Computed values

Calculations on an additional lanthanum atom in the amorphous SrTiO₃ matrix (+3 charge state, Fermi level at the middle of the gap, averaged over supercells using the most stable site in each) with DD-PBE0 on r2SCAN geometries (remark: not checked against measurements; a learned potential made the glass) yield a dissolution energy with respect to a free La atom of -9.68 eV.
With r2SCAN+rVV10 on rescaled r2SCAN geometries, we obtain for interstitial I (Iᵢ) in TiAlN₂ (space group No. 141) (lowest-energy site, I referenced to HI with H₂ as by-product) (remark: not checked against measurements; the small cell strains the interstitial, raising its energy) a heat of solution without zero-point correction of 14.50 eV and an energy of dissolution (r2SCAN ZPVE included) of 14.54 eV.
With optB86b-vdW on r2SCAN geometries, we obtain for Fe on Si's site in IrSi (space group Pnma) (rich limits set by the pure elements or spontaneous vacancies, ignoring other compounds) (remark: not checked against measurements) a Fe impurity formation energy in the Ir-rich limit, referenced to bulk Fe of 1.22 eV and a Fe impurity formation energy in the Si-rich limit, referenced to bulk Fe of 2.52 eV.
Calculations on an additional potassium atom in the amorphous Ta₅₀C₂₅N₂₅ matrix (seeded in the largest open-volume sites and relaxed, site-averaged) with DFT (r2SCAN) (remark: not checked against measurements; a learned potential made the glass) yield a formation energy in the K-rich limit (bulk K reference) of 3.41 eV.
With PBEsol on r2SCAN geometries, we obtain for an In-for-Mo substitution (In_Mo) in Mo₃Al (space group No. 223) (remark: not checked against measurements) an In impurity formation energy, referenced to bulk In and bulk Mo of 2.35 eV.
Calculations on interstitial O (Oᵢ) in Ta₄N₅ (space group No. 87) (lowest-energy site, O coordinated by 3 Ta and 4 N, O from H₂O with H₂ as by-product) with PBEsol on rescaled r2SCAN geometries (remark: not checked against measurements) yield a heat of solution without zero-point correction of 3.72 eV and an energy of dissolution (r2SCAN ZPVE included) of 3.53 eV.
With RPBE on r2SCAN geometries, we obtain for a Ga-for-C substitution (Ga_C) in TaC (space group No. 225) (rich limits from the elemental reference phases or the onset of spontaneous vacancy formation, neglecting secondary compound phases) (remark: not checked against measurements) a Ga impurity formation energy in the Ta-rich limit, referenced to bulk Ga of 4.12 eV and a Ga impurity formation energy in the C-rich limit, referenced to bulk Ga of 4.54 eV.
With PBEsol on r2SCAN geometries, we obtain for Ga on Hf's site in HfC (space group Fm-3m) (remark: not checked against measurements) a Ga impurity formation energy, referenced to bulk Ga and bulk Hf of 5.94 eV.
With PBEsol on r2SCAN geometries, we obtain for an additional molybdenum atom in the amorphous SrTiO₃ matrix (+4 charge state, Fermi level at the middle of the gap, averaged over supercells using the most stable site in each) (remark: not checked against measurements; a learned potential made the glass; this method may prefer other sites) a formation energy in the Mo-rich limit (bulk Mo reference) of -0.33 eV and a dissolution energy with respect to a free Mo atom of -7.45 eV.
With r2SCAN+rVV10 on r2SCAN geometries, we obtain for an additional gallium atom in the amorphous Y₂O₃ matrix (charge state 0, averaged over the lowest-energy site in each cell) (remark: not checked against measurements; a learned potential made the glass; the glass settled further in some cells) a formation energy in the Ga-rich limit (bulk Ga reference) of 1.39 eV and a dissolution energy with respect to a free Ga atom of -1.64 eV.
With RPBE on r2SCAN geometries, we obtain for Ni on N's site in Ta5N6 (space group P63/mcm) (remark: not checked against measurements) a dissolution energy of Ni with bulk Ni and N₂ as reference states of 2.60 eV.
With DFT (r2SCAN), we obtain for Au on Si's site in NiSi2 (space group Fm-3m) (remark: not checked against measurements) an Au impurity formation energy, referenced to bulk Au and bulk Si of -0.05 eV.
With optB86b-vdW on r2SCAN geometries, we obtain for an Ag-for-Ni substitution (Ag_Ni) in Ni₂Si (space group No. 62) (most stable of the symmetry-inequivalent sites) (remark: not checked against measurements) an Ag impurity formation energy, referenced to bulk Ag and bulk Ni of 1.89 eV.
Calculations on N trapped at a vacancy of Al in Ni2Al3 (space group P-3m1) (the lowest of the inequivalent Al sites, N next to 4 Al, one Ni atom moved from its own site to a site of Al, including the vacancy's formation, N taken from N2 gas, removed Al referred to the pure element) with PBEsol on rescaled r2SCAN geometries (remark: not checked against measurements) yield a heat of solution without zero-point correction of 2.69 eV and an energy of dissolution (r2SCAN ZPVE included) of 2.70 eV.
With optB86b-vdW on r2SCAN geometries, we obtain for a Cu-for-Si substitution (Cu_Si) in Pd₂Si (space group No. 189) (lowest-energy inequivalent site, rich limits bounded by the elemental phases or spontaneous vacancy formation, competing compounds not considered) (remark: not checked against measurements) a Cu impurity formation energy in the Pd-rich limit, referenced to bulk Cu of -0.34 eV and a Cu impurity formation energy in the Si-rich limit, referenced to bulk Cu of 1.68 eV.
Calculations on a Co-for-Rh substitution (Co_Rh) in RhAl (space group No. 221) with PBEsol on r2SCAN geometries (remark: not checked against measurements) yield a Co impurity formation energy, referenced to bulk Co and bulk Rh of 1.11 eV.
Calculations on N trapped at a vacancy of Si in WSi2 (space group I4/mmm) (N next to 1 Si and 4 W, including the vacancy's formation, N taken from N2 gas, removed Si referred to the pure element) with PBEsol on rescaled r2SCAN geometries (remark: not checked against measurements; vacancy energies converge slowly with the cell's size in this crystal) yield a heat of solution without zero-point correction of 3.32 eV and an energy of dissolution (r2SCAN ZPVE included) of 3.33 eV.
With r2SCAN+rVV10 on rescaled r2SCAN geometries, we obtain for P trapped at a vacancy of W in WC (space group No. 187) (P adjacent to 3 C and 1 W, including the cost of creating the W vacancy, relative to gas-phase P2 and pure tungsten) (remark: not checked against measurements) a heat of solution without zero-point correction of 4.59 eV and an energy of dissolution (r2SCAN ZPVE included) of 4.61 eV.
With RPBE on r2SCAN geometries, we obtain for a Ni-for-Al substitution (Ni_Al) in ScAl (space group No. 221) (remark: not checked against measurements) a Ni impurity formation energy, referenced to bulk Ni and bulk Al of 0.11 eV.
With RPBE on r2SCAN geometries, we obtain for interstitial Ge (Geᵢ) in ZrN (space group No. 225) (remark: not checked against measurements; it pushes an atom of N off its site) a Ge defect formation energy (reference: elemental bulk Ge) of 7.87 eV.
With r2SCAN+rVV10 on rescaled r2SCAN geometries, we obtain for O trapped at a vacancy of Ru in RuTi (space group No. 221) (O with 1 Ru and 4 Ti neighbors, incl. Ru vacancy formation, μ_O from H₂O with H₂ as product, μ_Ru from pure Ru) (remark: not checked against measurements) a heat of solution without zero-point correction of 1.22 eV and an energy of dissolution (r2SCAN ZPVE included) of 1.01 eV.
Calculations on P trapped at a vacancy in W (space group No. 223) (P in V_W at the preferred W site, CN = 10 W, vacancy cost included, P supplied by PH₃ with H₂ given off) with r2SCAN+rVV10 on rescaled r2SCAN geometries (remark: not checked against measurements) yield a heat of solution without zero-point correction of 0.87 eV and an energy of dissolution (r2SCAN ZPVE included) of 0.68 eV.
Calculations on Sn on Zr's site in ZrSi2 (space group Cmcm) with RPBE on r2SCAN geometries (remark: not checked against measurements) yield a Sn impurity formation energy, referenced to bulk Sn and bulk Zr of 4.80 eV.
Calculations on interstitial Be (Beᵢ) in MoSi₂ (space group No. 139) with RPBE on r2SCAN geometries (remark: not checked against measurements; may not be converged with the cell's size) yield a Be defect formation energy (reference: elemental bulk Be) of 1.95 eV.